| Formula | Space group | System | Functional | Result | measured |
|---|---|---|---|---|---|
| InO | I4/mmm | - | r2SCAN+rVV10 | mass per unit volume 6.03 g cm⁻³; decomposition energy ΔE_d (compound minus competing phases) 21 meV atom⁻¹; cohesion energy 4.32 eV/atom | - |
| scheelite-type lithium gadolinium molybdate | I-4, #82 | - | HSE06, on the structure from r2SCAN+U | electronic part of the relative permittivity (ε_el) 3.91 | - |
| Mg3CdS4 | Pmn21 | - | r2SCAN | incompressibility 60 GPa | - |
| Y4GeN3 | P6_3/mmc, #194 | - | r2SCAN | shear modulus 91 GPa; Young's modulus E 222 GPa | - |
| Fe2Be | I4/mcm, #140 | (103) surface | r2SCAN | γ_surf 2.8 J m-2 | - |
| In5Se8 | F-43m | (311) surface | r2SCAN | γ_surf 0.2 J m-2 | - |
| AgCd2AlTe4 | I-42m, #121 | - | TASK | calculated difference between the minimum direct gap and the fundamental gap with the TASK functional 0.00 eV | - |
| CaPr2 | I4/mmm | (110) surface | r2SCAN | γ_surf 0.7 J m-2 | - |
| CuCdAlTe3 | C2221 | (100) surface | r2SCAN | γ_surf 0.4 J m-2 | - |
| Ce2Ni3ZnSi4 | P-4m2, #115 | (101) surface | r2SCAN | γ_surf 1.6 J m-2 | - |
| La3S4 | I-43d | - | r2SCAN | mass per unit volume 5.39 g cm⁻³; decomposition energy ΔE_d (compound minus competing phases) 25 meV atom⁻¹; cohesion energy 5.84 eV/atom; D(E_F) 0.94 per eV per atom | density 5.44 g/cm³ (x-ray), cohesive energy 971.2 kcal/mol |
| Ag2GaBS4 | I-4, #82 | - | derived from AMSET without the carriers' screening of phonons (r2SCAN's bands fitted to HSE06's, with spin-orbit coupling), and from the phonons' Boltzmann equation (r2SCAN) | maximum n-type thermoelectric figure of merit at 600 K (κ_L scaled from 300 K) 0.44 | - |
| Ta8Al | R-3, #148 | - | r2SCAN+D4 | incompressibility 191 GPa | - |
| In2TeSe | P-6m2 | - | r2SCAN | r2SCAN electron-phonon coupling constant λ at a doping of 0.1 holes per atom 0.69; r2SCAN ω_ln for hole doping of 0.1 per atom 4.0 meV; superconducting T_c from an anisotropic r2SCAN calculation at a hole concentration of 0.1 per atom 1.5 K; superconducting T_c at 0.1 holes/atom (r2SCAN) 1.3 K | - |
| Sr5Bi2O2 | P4/mmm, #123 | - | r2SCAN+rVV10 | κ_lat along the a axis at room temperature from the phonon Boltzmann equation in r2SCAN 2.61 W/mK; lattice contribution to the thermal conductivity along b at room temperature (Boltzmann transport, r2SCAN meta-GGA) 2.61 W/mK; lattice thermal conductivity along the c axis at room temperature (BTE, r2SCAN) 2.18 W/mK; cutoff MFP giving half of the total lattice thermal conductivity at room temperature by the BTE with the r2SCAN meta-GGA 10.8 nm; lattice contribution to the thermal conductivity at room temperature (directional average, single isotope per element, r2SCAN + BTE) 2.47 W/mK; r2SCAN BTE 4ph share of heat-carrying phonon scattering at room temperature 8.5 % | - |
| InGa3Sb4 | P-43m | - | r2SCAN+rVV10 | average volume per atom 30 A^3/atom | - |
| Ti4Al2CO | P-3m1 | - | r2SCAN | shear modulus 111 GPa; Young's modulus E 268 GPa | - |
| ZnTa2O6 (zinc tantalate) | Imm2, #44 | - | r2SCAN+rVV10 | calculated bandgap energy 3.4 eV | ZnTa2O6 (Pbcn): band gap 4.36 eV |
| Mg8Pb | I4/mmm, #139 | - | r2SCAN, from the optical spectrum | free-carrier plasma energy 6.48 eV | - |
| BaLaCu10 | Pmmm | - | r2SCAN | middle principal plasma frequency normalised by the highest 0.63; α_sol (flat surface) 33 %; luminous transmittance in daylight (200 nm film) 0.00 %; LSPR quality factor −ε′/ε″ (λ = 555 nm) 0.32; R at 555 nm 51 %; difference in %R between polarizations (λ = 555 nm) 16 points | - |
| CaCuSi2 | Cmcm, #63 | (131) surface | r2SCAN | γ_surf 0.9 J m-2 | - |
| HfV2O6 | Pbcn, #60 | - | r2SCAN+U | calculated bandgap energy 0.7 eV | - |
| Ge2As2Se5 | P-3m1, #164 | - | HSE06 | electron Fermi-surface complexity factor calculated with the HSE06 hybrid functional 2.8; HSE06 conduction-band effective mass in the light-mass direction 0.19 m_0; HSE06 electron effective mass along the heaviest direction 0.71 m_0; minimum same-k energy spacing from the lowest conduction band to the next near the conduction band minimum in HSE06 0.28 eV; assured n-type complexity factor calculated with the HSE06 hybrid functional 2.8; assured electron density-of-states effective mass (HSE06) 0.50 m_0 | - |
| DyIr2Si2 | P4/nmm, #129 | - | r2SCAN | electron-phonon resistivity at 300 K 42 micro-ohm cm | - |
| Ni2MnGa | I4/mmm, #139 | (213) surface | r2SCAN | work function 4.4 eV | - |
| Ti3SnN | Cmcm, #63 | - | r2SCAN | hyperbolic bandwidth 0.00 eV; chroma 2; lightness L* 73.9; colour coordinate a* 1; b* component in CIE L*a*b* color space 1; lowest plasma energy ħω_p over all polarisations 1.73 eV | - |
| GdIrSi3 | I4mm | - | r2SCAN | enthalpy of formation -0.8 eV/atom | - |
| MgTa2N4 | Cmcm, #63 | - | HSE06 | calculated bandgap energy 1.3 eV | - |
| Ba2Al3Si | Pmm2, #25 | (110) surface | r2SCAN | γ_surf 0.8 J m-2 | - |
| ordered ZnSe0.5S0.5 | P-4m2, #115 | - | r2SCAN | shear modulus 33 GPa; Young's modulus E 85 GPa | - |
| tetragonal diplatinum silicide | - | - | r2SCAN | middle principal plasma frequency normalised by the highest 0.66; α_sol (flat surface) 33 %; luminous transmittance in daylight (10 nm film) 27 %; LSPR quality factor −ε′/ε″ (λ = 633 nm) 0.36; R at 633 nm 64 %; difference in %R between polarizations (λ = 633 nm) 21 points | - |
| Ca3CoN3 | P63/m | - | r2SCAN | shear modulus 52 GPa; Young's modulus E 129 GPa | - |